First-principles data

Calculations on α-In2Se3-like monolayer Ga2Se3 (at -4% biaxial strain, in a form that is polar, but stacked as AbBaC, on the polar form's lattice) with r2SCAN (remark: not checked against measurements) yield an energy relative to the polar form of 16.27 meV per 5-atom cell.